DFT results

crystal	space group	case	functional	remark	result
the reaction Ni(CH2CHCH2)(CH2CHCH)* → Ni(CH2CHCH2)* + CH2CHCH* on Ni/Si-terminated NiSi(111)	-	-	harmonic transition-state theory on r2SCAN+rVV10//rev-vdW-DF2	the same calculation in rev-vdW-DF2 missed its lab check on barriers	200 °C forward rate constant, log10(k/s⁻¹) 12.4; 300 °C forward rate constant, log10(k/s⁻¹) 12.4; 400 °C forward rate constant, log10(k/s⁻¹) 12.4; log10 of the site-normalized backward rate constant in s⁻¹ at unit coverages, 300 °C 7.2
columbium	Im-3m	interstitial hydrogen diffusion	r2SCAN+rVV10 on rescaled r2SCAN geometries	the same calculation in r2SCAN missed its lab check on activation energies	Em (3D diffusion, without ZPE) 0.15 eV; Em for 3D diffusion (incl. r2SCAN ZPE) 0.11 eV
OOH/Pt(111)	-	-	r2SCAN+rVV10//rev-vdW-DF2	the same calculation in rev-vdW-DF2 missed its lab check; some starts fell apart, so it may be short-lived	ΔEf [H2O(g)/H2(g) reference] 3.59 eV
the gas-phase dissociation MnI(CO)2⁺ → MnI(CO)⁺ + CO	-	-	ωB97M-V//ωB97X-D3(BJ)	not checked against measurements	reaction energy for dissociation at 0 K 0.78 eV
bare W(110)	-	reaction HfCp(NMe2)3 → Hf(C5H5)(NMe2)2* + NMe2* (HfCp(NMe2)3 = (cyclopentadienyl)tris(dimethylamido)hafnium), 1.13 nm² cell, gas at 10 Pa	transition-state theory on optB88-vdW//r2SCAN+rVV10	r2SCAN+rVV10 missed its lab check on sticking probabilities; crowded by its periodic images; the adsorbed molecule has a nearly broken bond; the product can fall back, so it assumes a further step that takes 1 s; with estimated vibrations	base-10 logarithm of the per-site net rate in s⁻¹ at 150 °C, assuming no competing reactions -1.3; base-10 logarithm of the per-site net rate in s⁻¹ at 250 °C, assuming no competing reactions 0.7; base-10 logarithm of the per-site net rate in s⁻¹ at 350 °C, assuming no competing reactions 0.6; base-10 logarithm of the per-site net rate in s⁻¹ at 450 °C, assuming no competing reactions 0.2
gas-phase reaction AlMe2Cl(OH2) → AlMe2Cl + H2O	-	-	a collision-limit estimate on r2SCAN-D4//PBE0-D3(BJ)	not checked against measurements	log10 of the upper-bound first-order rate constant (s⁻¹) in the high-pressure limit at 200 °C 7.8; log10 of the upper-bound first-order rate constant (s⁻¹) in the high-pressure limit at 300 °C 9.3; log10 of the upper-bound first-order rate constant (s⁻¹) in the high-pressure limit at 400 °C 10.3
Ga2O3 in the amorphous state	-	Ga atom (bonded to 4 O; 2.60 Å from the defect) at interstitial H (charge -1; as H on metal; nearest metals Ga at 1.6 Å, Ga at 2.2 Å, Ga at 2.5 Å, Ga at 2.6 Å and Ga at 3.2 Å)	DFT-r2SCAN	not checked against measurements; a learned potential made the glass; usually not the lowest form at this charge; includes a lasting rearrangement of the glass; without the cell's charged background, about 0.2 eV higher per unit of positive charge; with the core hole its sign may differ	initial-state ΔBE(Ga 1s) vs. the Ga mean in the defect-free film 0.01 eV; initial-state contribution to the Ga 1s binding energy shift, referenced to the same atom with no defect present -0.17 eV
wurtzite aluminium nitride	-	Vac_N-O_N, ground-state configuration in each charge state	DFT-HSE06	the pair may not be bound; its two charges lie on unlike sites or axes; not checked against measurements	transition level ε(+1/+2) measured from the VBM 3.48 eV; pressure coefficient of the (+2/+1) transition level relative to the valence band maximum -2 meV/GPa; d[EC − ε(+2/+1)]/dP 46 meV/GPa
wurtzite GaN	P63mc	Ir on Ga's site, net spin 2 μB at charge 0 and 3 μB at charge -1	DFT-r2SCAN	such values missed their lab check	E_rel (q = 0, from the q = -1 geometry) 0.61 eV; HR factor, q = 0, starting at the q = -1 geometry 24; effective vibrational energy ħΩ of the charge 0 state along the 0/-1 configuration coordinate 21 meV; E_rel (q = -1, from the q = 0 geometry) 0.62 eV; HR factor, q = -1, starting at the q = 0 geometry 24; effective vibrational energy ħΩ of the charge -1 state along the 0/-1 configuration coordinate 21 meV
m-Hf0.5Zr0.5O2 (001) slab in vacuum (P21/c, 4 cation layers)	-	hafnium planes alternating with zirconium planes, each surface having 2 oxygen atom(s) per 27 Å² cell replaced with 2 fluorine atoms apiece	r2SCAN+rVV10	not checked against measurements	mean cation Bader charge QB in cation layer 1 from the higher-vacuum-level side 2.76 e; mean cation Bader charge QB in cation layer 2 from the higher-vacuum-level side 2.66 e; mean cation Bader charge QB in cation layer 3 from the higher-vacuum-level side 2.66 e; mean cation Bader charge QB in cation layer 4 from the higher-vacuum-level side 2.76 e
wurtzite GaN with Lu on 16.7% of the cation sites	-	(0001) film at -3% biaxial strain, one quasi-random Ga40Lu8N48 cell, lowest unconstrained path found for polarization reversal in 48 formula units	HSE06 on r2SCAN+rVV10 geometries	-	theoretical bandgap energy (at the transition state) 3.13 eV
pair of neutral Ne and Ru atoms in vacuum	-	collision: head-on, energy: CM frame, electronic state: lowest found	scalar-relativistic MP2	not checked against measurements	minimum interatomic separation R_min in a collision at 1000 eV 0.4789 Å; minimum interatomic separation R_min in a collision at 3000 eV 0.3133 Å
amorphous InGaZnO_x (In/Ga/Zn molar ratio 5/1/3)	-	O atom (bonded to 2 In and 2 Zn; 2.77 Å from the defect) at an O vacancy (charge +2; the missing O was bonded to 3 In and 1 Ga; nearest metals In at 2.3 Å, In at 2.3 Å, Ga at 2.5 Å, In at 2.6 Å and In at 3.4 Å)	HSE06 on r2SCAN geometries	such values missed their lab check; a learned potential made the glass; the sign means little, as η is near 1	nuclear quadrupole coupling constant C_Q of ¹⁷O 2.62 MHz
aluminum(III) oxide	-	aluminum recoil atom, corundum structure, PKA coordinated by 6 O, 190-atom supercell, T = 0 K, recoil toward a neighbor about 3° off that bond axis, 3° from the direction to a bonded neighbor, 115° from the c axis, impact parameter 0.1 Å with the O atom 1.9 Å ahead	r2SCAN molecular dynamics	this method missed its lab check in oxides; from the kinematics of one head-on collision with a free atom	E_min of H ions to transfer Ed (any surviving defect) 269 eV; E_min of He ions to transfer Ed (any surviving defect) 83.1 eV; E_min of B ions to transfer Ed (any surviving defect) 45.8 eV; E_min of F ions to transfer Ed (any surviving defect) 38.6 eV; E_min of Ar ions to transfer Ed (any surviving defect) 38.9 eV; E_min of As ions to transfer Ed (any surviving defect) 48.0 eV
CoCp2 adsorbed on bare Ru(0001)	-	coverage 0.99 per nm², intact	r2SCAN+rVV10	this method missed its lab check	adsorption energy, defined as E(adsorbate/surface) − E(surface) − E(free adsorbate) -1.91 eV
dissociative electron ionisation of isolated B(SH)2 (products: B(SH), SH⁺, 2 e⁻)	-	-	r2SCAN-D4//ωB97X-D3(BJ)	not checked against measurements	thermochemical threshold at 0 K 14.21 eV
monoclinic zirconium(IV) oxide	P21/c	point defect Rh_Zr, total spin moment of 3 μB in the +2 charge state and 2 μB in the +1 charge state	HSE06 + one-dimensional multiphonon theory	the same atoms are lower as another defect; the host also self-traps holes; other routes probably dominate; such values missed their lab check badly, and real capture can be far faster	direct multiphonon-emission cross section for valence-band hole capture at 300 K, q = +1 5.1e-21 cm²; direct multiphonon-emission cross section for valence-band hole capture at 150 K, q = +1 3.6e-22 cm²; direct multiphonon-emission cross section for valence-band hole capture at 450 K, q = +1 1.9e-20 cm²; hole capture coefficient Cp at 300 K by direct multiphonon capture, initial charge state +1 3.3e-14 cm³/s; local Arrhenius activation energy of the cross-section for capturing a hole at charge +1, near 300 K 0.09 eV
Mg-Nb co-doped wurtzite GaN with 33.3% Mg and 16.7% Nb on the cation sites	-	fully relaxed, single Ga24Mg16Nb8N48 SQS	DFT (LDA)	not checked against measurements	cell parameter a 3.276 Å; unit-cell dimension along the c axis 5.140 Å
H atom transfer from adsorbed Si3H8 to the Si-terminated (112) surface of tetragonal WSi2, leaving SiH3SiH2SiH2*	-	-	r2SCAN+rVV10//rev-vdW-DF2	the same calculation in rev-vdW-DF2 missed its lab check	activation energy from the adsorbed reactant 0.27 eV; energy of the activated complex relative to the reactant in the gas phase -0.25 eV
InGaZnO4 in the amorphous state	-	Ga atom (bonded to 4 O at 1.84 to 1.88 Å), quenched structure 5, no defects	r2SCAN with semicore states	such values missed their lab check; a learned potential made the glass	C_Q(⁷¹Ga) 10.1 MHz
reaction Al(CH2CHCH2)(N(CH3)2)* → Al(N(CH3)2)* + CH2CHCH2* on Al/Ni-terminated NiAl(110)	-	-	harmonic transition-state theory on r2SCAN+rVV10//rev-vdW-DF2	the same calculation in rev-vdW-DF2 missed its lab check on barriers	200 °C forward rate constant, log10(k/s⁻¹) 4.9; 300 °C forward rate constant, log10(k/s⁻¹) 6.3; 400 °C forward rate constant, log10(k/s⁻¹) 7.3; log10 of the site-normalized backward rate constant in s⁻¹ at unit coverages, 300 °C 9.5
the gas-phase dissociative ionization e⁻ + AsO2Br → AsO2 + Br⁺ + 2 e⁻	-	-	PBE0-D3(BJ)//ωB97X-D3(BJ)	not checked against measurements	thermochemical threshold at 0 K 13.87 eV
one Li atom on free-standing monolayer 1H-MoS2 with one Mo vacancy	-	-	HSE06+rVV10 on r2SCAN+rVV10 geometries	not checked against measurements; a trap on the path costs more to leave; leaving the opening costs more; this method shows no barrier at that structure	through-sheet diffusion barrier from where the atom lands -0.04 eV
gaseous PbH	-	name: lead monohydride	binary-encounter-Bethe (BEB) theory on Hartree-Fock orbitals with an ωB97M-V threshold	not checked against measurements; too low, as an outer core shell is left out	electron-impact total ionization cross section (TICS) at 8 eV 0.225 Å²; electron-impact total ionization cross section (TICS) at 10 eV 0.930 Å²; electron-impact total ionization cross section (TICS) at 12 eV 1.89 Å²; electron-impact total ionization cross section (TICS) at 15 eV 3.00 Å²; electron-impact total ionization cross section (TICS) at 20 eV 4.29 Å²; electron-impact total ionization cross section (TICS) at 30 eV 5.51 Å²
gaseous Ni(CO)3(PH3)	-	name: tricarbonyl(phosphine)nickel	B2GP-PLYP-D3(BJ)//ωB97X-D3(BJ)	not checked against measurements; the double hybrid and the other functionals disagree	IE_v 9.96 eV; adiabatic IP 9.61 eV
pair of neutral Zn and Sn atoms in vacuum	-	lowest electronic state found, relative to the separated-atom limit	scalar-relativistic PBE0	not checked against measurements	V(r = 0.7 Å) 695.6 eV; V(r = 0.8 Å) 428.8 eV; V(r = 0.9 Å) 271.0 eV; V(r = 1 Å) 169.3 eV; V(r = 1.1 Å) 105.6 eV; V(r = 1.2 Å) 66.76 eV
moly disilicide	I4/mmm	C11b structure, uniaxial compression along [001], all other stress components relaxed	DFT-r2SCAN	-	compressive Cauchy stress at a compressive strain of 12% 92.1 GPa; compressive Cauchy stress at a compressive strain of 14% 110.8 GPa; compressive Cauchy stress at a compressive strain of 16% 129.0 GPa
gamma-indium(II) selenide	-	point defect P_i	r2SCAN+rVV10 with HSE06 band edges	a lower state may be missing	transition level ε(0/+1) measured from the VBM 0.27 eV; transition level ε(0/+1) measured down from the CBM 0.88 eV; transition level ε(−1/0) measured from the VBM 0.68 eV; transition level ε(−1/0) measured down from the CBM 0.47 eV
gaseous (SiF3)2O	-	name: hexafluorodisiloxane	r2SCAN-D4//ωB97X-D3(BJ)	not checked against measurements; the ion is at best metastable	first VDE of the corresponding monoanion 2.87 eV
monoclinic (P21/c) Hf0.5Zr0.5O2 with Al on 3.12% of the cation sites, Y on 3.12% of the cation sites and compensating vacancies on 1.56% of the O sites	-	stress-free, one quasi-random Hf15Zr15AlYO63 cell	r2SCAN+rVV10	not checked against measurements	shortest lattice parameter of the pseudocubic cell 5.122 Å; pseudocubic lattice parameter bpc, with apc ≤ bpc ≤ cpc 5.197 Å; longest pseudocubic lattice parameter 5.268 Å
hydrogen-terminated Si(001)-2×1 surface	-	reaction Cl(g) + H* → HCl(g) (abstraction by a radical) at a surface Si atom, 2.36 nm² simulation cell	rev-vdW-DF2//r2SCAN+rVV10	r2SCAN+rVV10 missed its lab check on barriers; no saddle was found; the barrier from the intact adsorbed state is unknown; the path is probably at a poor site	maximum uphill energy along the full pathway through desorption, from any state to any later one 0.24 eV
O replacing one Se atom in isolated 1L puckered GeSe	-	-	DFT-HSE06	the defect holds the carrier little better than the perfect sheet does; one charge is never the lowest in HSE06 (negative U); such values missed their lab check	transition level ε(−1/0) measured from the VBM 1.91 eV; transition level ε(−1/0) measured down from the CBM 0.00 eV; charge-state transition energy E(0/-1) on the absolute vacuum scale -3.21 eV